Task: estimate the r2SCAN result for an O atom (bonded to 1 In, 1 Ga and 1 Zn at 1.95 to 2.07 Å) in a-InGaZnO (In:Ga:Zn = 4:2:3) (pristine, quenched model 6) (remark: such values missed their lab check; a learned potential made the glass).
Answer: ¹⁷O C_Q 3.45 MHz and quadrupole asymmetry parameter η 0.11

Task: estimate the PBEsol + Landauer transport result for the asymmetric 48.2° grain boundary (5 -7 1)/(-1 -1 1) (Σ15) in fluorite NiSi2 (remark: the same calculation in r2SCAN missed its lab check on pure metals' clean boundaries; a form of nearly equal energy has another resistance).
Answer: areal resistance 3.18 fΩ m², mean electron reflection probability for incidence from the (5 -7 1) grain 64.6 %, mean electron reflection probability for incidence from the (-1 -1 1) grain 66.4 % and area-normalised Landauer conductance, G/A 0.2056 ×10¹⁵ S/m²

Task: estimate the r2SCAN result for Si DB with Si_2O backbonding near the interface of Hf$_{0.5}$Zr$_{0.5}$O$_2$/SiO$_2$/Si(001) (0.5 Å into the Si from interface 4, the lower (001) face of Si against SiO2, total charge 0, reaction: Si• + H2 → Si-H + H) (remark: one path at one site in one model; the released atom ends up bonded, not free; only H's modes are counted; the same calculation in HSE06 missed its lab check).
Answer: zero-point energy contribution to the forward reaction barrier for hydrogen (¹H) -0.145 eV, ΔZPE of the forward barrier for D -0.103 eV, change in reverse barrier height due to zero-point energy, H case -0.201 eV, ZPE correction to the reverse activation energy (D) -0.142 eV, reaction-energy shift from zero-point motion for ¹H 0.056 eV and reaction-energy shift from zero-point motion for ²H 0.039 eV

Task: estimate the non-spin-polarized r2SCAN+rVV10//rev-vdW-DF2 in VASP result for CH$_3$NC(ads) → CH$_2$NC(ads) + H(ads) on RhAl(110) (remark: the same calculation in rev-vdW-DF2 missed its lab check; these minima needn't be the lowest).
Answer: E$_{TS}$ − E$_{min}$, with min the local minimum just before the transition state 1.499 eV and E$_a$,rev from the local minimum directly following the TS 0.062 eV

Q: What does HSE06 on r2SCAN+rVV10 geometries give for an unsupported 2-cation-layer (010) slab cleaved from ferroelectric o-ZrO$_2$ (Pca21) (polarization along c, H$_2$O adsorbed on both sides, 2 per side per 27 Å² surface cell) (remark: not checked against measurements; sensitive to the arrangement of H)?
A: The absolute value of the vacuum-level discontinuity across the film is 0.00 eV.

Q: What does r2SCAN+rVV10 give for wurtzite ZnO with 25% Cd on the cation sublattice (film orientation (0001), +3% biaxial strain, Zn$_{36}$Cd$_{12}$O$_{48}$ simulation cell, one quasi-random structure) (remark: the same calculation in HSE06 missed its lab check)?
A: The calculated band gap (counting any defect levels) is 0.81 eV.

Task: estimate the ωB97M-V//ωB97X-D3(BJ) result for the gas-phase dissociative ionization e⁻ + AlMeCl2 → AlMeCl⁺ + Cl + 2 e⁻ (remark: not checked against measurements).
Answer: thermochemical threshold at 0 K 12.00 eV

Q: What does optB88-vdW//r2SCAN+rVV10 give for bis(cyclopentadienyl)dimethylhafnium adsorbed on Cu2O(100) with 5.6 bridging OH per nm² (a model of copper's native oxide) (1.43 nm² cell) (remark: not checked against measurements)?
A: The ΔE$_{ads}$ for the molecularly adsorbed state (negative = stable) is -0.99 eV.

Task: estimate the transition-state theory on rev-vdW-DF2//r2SCAN+rVV10 result for the reaction O-[C8H11O2Si]* + HfCl4 → O-HfCl3* + [C8H11O2Si]Cl at a full inhibitor layer of trimethoxy(phenyl)silane (bound by SiPh(OMe)3 + H* → SiC8H11O2* + CH4O; 2.1 per nm²), less one molecule per cell, on amorphous SiO$_2$ with 4.1 OH per 100 Å² of surface (supercell area 1.45 nm², p$_{gas}$ = 10 Pa) (remark: not checked against measurements; one patch of a glass that a learned potential made; the reference layer relaxed to a lower form; the slab has a lower form; with estimated vibrations).
Answer: decadic logarithm of the rate coefficient in s⁻¹ for reaction out of the adsorbed state at 250 °C -8.5

Q: What does rev-vdW-DF2 give for the reaction Me-amd* → CH3NC(CH2)NCH3* + H* on Ru(10-11) (Me-amd: N,N'-dimethylacetamidinate)?
A: The C-H bond length in the transition state (breaking bond) is 1.42 Å, the magnitude of the imaginary frequency at the transition state in the rigid-slab approximation is 716 cm^-1, the net Bader charge of the adsorbate at the transition state is -0.77 e and the ΔZPE‡ (forward) is -0.17 eV.

Q: What does PBEsol give for Mg,O-codoped wurtzite AlN with 8.33% of the cation sites occupied by Mg and 8.33% of the anion sites by O (no applied stress, one quasirandom Al$_{44}$Mg$_4$N$_{44}$O$_4$ supercell, single-domain homogeneous reversal by way of the h-BN-type structure) (remark: the same calculation in r2SCAN+rVV10 missed its lab check; real films switch at far lower fields)?
A: The intrinsic coercive field from the maximum slope of the switching path, forward is 23.4 MV/cm and the intrinsic coercive field from the maximum slope of the switching path, backward is 23.5 MV/cm.

Task: estimate the HSE06+rVV10 on r2SCAN+rVV10 geometries result for 1T-PtSe$_2$ monolayer, free-standing, with adjacent upper-face and lower-face Se vacancies at minimum separation and one Cu atom (remark: the same calculation in r2SCAN+rVV10 missed its lab check).
Answer: binding energy at the global-minimum site with respect to the free atom, positive if bound 3.65 eV and energy of the most strongly bound site measured from the adatom state on the pristine sheet -1.94 eV

Q: What does HSE06 on r2SCAN geometries give for an O atom (bonded to 3 In and 1 Zn; 2.56 Å from the defect) at an O vacancy holding one H (charge -1; as H on metal; the missing O was bonded to 3 In; nearest metals In at 2.1 Å, In at 2.1 Å, In at 3.1 Å, In at 3.6 Å and Ga at 3.7 Å) in a-InGaZnO (In:Ga:Zn = 10:1:1) (remark: such values missed their lab check; a learned potential made the glass; it may ionize in a larger cell; metals trap two of the electrons, and in HSE06 such forms are almost never as stable as charge +1; includes a lasting rearrangement of the glass)?
A: The ¹⁷O C_Q is -0.77 MHz.

Q: What does HSE06 give for an O vacancy with added N near the interface of SiO2 on Si3N4 (at a depth of 0.2 Å in amorphous Si$_3$N$_4$ from interface 1) (remark: one site in one model)?
A: The net spin moment of the cell at charge 0 is 1 Bohr magnetons, the minimum bond length at the N atom (N–Si bond), charge state 0 is 1.695 Å, the IAO charge of the N atom, charge state 0 is -0.81 e and the Hirshfeld spin moment of the N atom carrying the most spin, charge state 0 is 0.70 Bohr magnetons.

Q: What does r2SCAN-D4//ωB97X-D3(BJ) give for the gas-phase dissociative electron attachment e⁻ + n-C5H12 → nBu⁻ + CH3 (parent molecule: pentane) (remark: not checked against measurements)?
A: The thermochemical threshold at 0 K is 3.57 eV.

Q: What does CCSD(T)//ωB97X-D3(BJ) give for the GeF$_2$(NH$_2$) + F⁺ + 2e⁻ channel in the electron ionization of gas-phase GeF$_3$(NH$_2$) (remark: not checked against measurements)?
A: The thermochemical threshold at 0 K is 22.83 eV.

Q: What does r2SCAN+rVV10 give for MeOH adsorbed on 4H-SiC(0001), with one H on each top Si atom (coverage 1.02 × 10¹⁴ cm⁻², molecular state)?
A: The deformation energy of the substrate is 0.00 eV, the E(adsorbate in adsorbed geometry) − E(relaxed free adsorbate) is 0.00 eV, the interaction energy of adsorbate and substrate frozen in their adsorbed geometries is -0.17 eV, the non-local dispersion part of the adsorption energy is -0.11 eV, the change in zero-point energy upon adsorption is 0.01 eV and the highest harmonic wavenumber of the adsorbate is 3797 cm^-1.

Q: What does LAK on r2SCAN geometries give for an O atom (bonded to 1 In, 1 Ga and 1 Zn; 2.74 Å from the defect) at an O vacancy (charge 0; the missing O was bonded to 2 In and 1 Zn; nearest metals In at 1.6 Å, In at 2.3 Å, Ga at 2.8 Å, Zn at 2.9 Å and Ga at 3.4 Å) in amorphous In-Ga-Zn oxide (In:Ga:Zn = 3:2:1) (remark: such values missed their lab check; a learned potential made the glass)?
A: The ¹⁷O C_Q is 3.90 MHz.

Q: What does HSE06 on r2SCAN+rVV10 geometries give for layered hexagonal (held flat) GaN with Sc on 50% of the cation sites (stress-free, one quasi-random Ga24Sc24N48 cell) (remark: not checked against measurements)?
A: The energy relative to the wurtzite phase is 87.9 meV per formula unit.

Task: estimate the PBEsol result for anti-site disordering in vanadium disilicide (VSi$_2$) (P6$_2$22) (degree of long-range order η = 0.50, 1 for perfect order, 0 for a random alloy) (remark: the lattice partly rebuilt itself on relaxing; a cell changed shape, which a film might not allow).
Answer: root mean square deviation (RMSD) of atomic positions from the lattice sites 0.43 Å and largest principal strain against the perfect crystal at equal volume (in any cell, uncertain by up to 2 points) 4.1 %

Q: What does rev-vdW-DF2//r2SCAN+rVV10 give for bis(ethylcyclopentadienyl)ruthenium adsorbed on bare TiN(100) slab (1.16 nm² periodic slab model) (remark: not checked against measurements; its electronic state is in doubt)?
A: The ΔE$_{ads}$ for the molecularly adsorbed state (negative = stable) is -0.86 eV.

Q: What does ωB97M-V//ωB97X-D3(BJ) give for the dissociative attachment process e + CHFCl → H⁻ + CFCl in the gas phase (remark: not checked against measurements)?
A: The thermochemical threshold at 0 K is 2.39 eV.

Q: What does transition-state theory on ωB97M-V//PBE0-D3(BJ) give for the gas-phase reaction SnH3(OtBu) → SnH2 + tBuOH (remark: not checked against measurements)?
A: The log10[k∞(200 °C)/s⁻¹] is -8.9, the log10[k∞(300 °C)/s⁻¹] is -5.0 and the log10[k∞(400 °C)/s⁻¹] is -2.3.

Task: estimate the PBEsol + dilute-defect thermodynamics result for iridium monosilicide (IrSi) (Pnma) (0.2 atomic percent excess silicon) (remark: the same calculation in r2SCAN missed its lab check on diffusion in compounds; the perfect crystal would probably distort at 0 K; a lower path may exist; the crystal distorts easily, so it may depend on the cell; may not be converged with the cell's size).
Answer: total effective diffusion barrier (formation + migration) for Si_i along [100] at 300 °C 2.72 eV

Task: estimate the rev-vdW-DF2 result for MoOF$_4$* + Al* -> MoOF$_3$* + AlF* on Mo (110) (remark: this method puts whole depositions too far uphill).
Answer: ΔE$_{rxn}$ (species adsorbed separately) -1.26 eV

Q: What does rev-vdW-DF2 give for a 5-layer stack of WSe2 in AbA CaC BcB CaC AcA stacking (sites lettered from the bottom, anions in capitals) (remark: not checked against measurements)?
A: The a (constrained to the monolayer lattice constant a$_{ML}$) is 3.299 Å, the interlayer adhesion energy per interface is 22.63 meV Å⁻², the change in electrostatic potential from the bottom vacuum to the top vacuum is 53.3 mV and the out-of-plane polarization P_2D (positive upward) is 0.472 pC/m.

Q: What does scalar-relativistic CCSD(T) give for a two-atom system of uncharged Te and Re in free space (most stable electronic state found, E = 0 for the dissociated atoms) (remark: not checked against measurements; lacks spin-orbit coupling, which matters here)?
A: The two-body interaction energy at 1.8 Å separation is 7.748 eV, the two-body interaction energy at 2 Å separation is 1.184 eV, the two-body interaction energy at 2.2 Å separation is -1.388 eV and the two-body interaction energy at 2.4 Å separation is -2.189 eV.

Task: estimate the r2SCAN-D4//ωB97X-D3(BJ) result for the gas-phase bond fission of BHFCl yielding BHF + Cl (remark: not checked against measurements).
Answer: bond strength (BDE, 0 K) 5.22 eV

Q: What does r2SCAN+rVV10 give for one Cd atom on a free-standing h-BN sheet, one layer thick, with a 21.8° grain boundary built from 5-7 dislocation cores with B-B bonds (remark: this method missed its lab check)?
A: The binding energy at the global-minimum site with respect to the free atom, positive if bound is 0.24 eV, the energy of the transition state for crossing the sheet, with the free atom as zero is 7.23 eV, the E$_f$ at the lowest-energy site (μ_Cd = bulk Cd) is 1.09 eV, the energy of the penetration transition state referenced to bulk Cd is 8.56 eV, the energy of the most strongly bound site measured from the adatom state on the pristine sheet is -0.06 eV and the energy change from an adatom on the pristine sheet to the transition state for crossing the sheet is 7.41 eV.

Q: What does HSE06 (relaxed in HSE06) give for O_i defect in amorphous In-Ga-Zn oxide, cation ratio In:Ga:Zn = 1:4:1 (site optimized at q = 0 to a peroxide unit, with Ga neighbors 1.95 and 2.09 Å from one O and 1.92 and 1.96 Å from the other) (remark: a learned potential made the glass; not checked against measurements, and a related check on crystals missed; one site in one model)?
A: The E$_{CBM}$ - E(-1/0) is 1.34 eV, the E$_{CBM}$ - E(-2/-1) is 1.68 eV, the E(-2/0) - E$_{VBM}$ is 1.30 eV, the acceptor ionization energy (-1/0) is 1.47 eV and the E(-2/-1) - E$_{VBM}$ is 1.13 eV.

Q: What does transition-state theory on HSE06-D3(BJ)//r2SCAN+rVV10 give for trimethylaluminium adsorbed on amorphous Al$_2$O$_3$ with 7.2 OH per 100 Å² of surface (1.11 nm² periodic slab model) (remark: not checked against measurements; includes a surface proton's move; one patch of a glass that a learned potential made; the slab has a lower form)?
A: The activation energy for molecular desorption from the Arrhenius equation at 250 °C is 1.79 eV, the log10 of the rate constant for non-dissociative desorption in s⁻¹ at 150 °C is -2.7, the log10 of the rate constant for non-dissociative desorption in s⁻¹ at 250 °C is 1.4, the log10 of the rate constant for non-dissociative desorption in s⁻¹ at 350 °C is 4.2 and the log10 of the rate constant for non-dissociative desorption in s⁻¹ at 450 °C is 6.1.

Q: What does HSE06 give for an O vacancy near the interface of SiO$_2$ on both polar faces of 4H-SiC (C-face (000-1) 4H-SiC/a-SiO$_2$ interface 2, site 1.7 Å into the SiO$_2$, bonded to 2 Si) (remark: one site in one model; this method missed its lab check)?
A: The E$_t$ − E$_v$ (0/-1), a-SiO$_2$ is 4.76 eV and the E$_C$ − E$_t$ (0/-1, a-SiO$_2$) is 2.71 eV.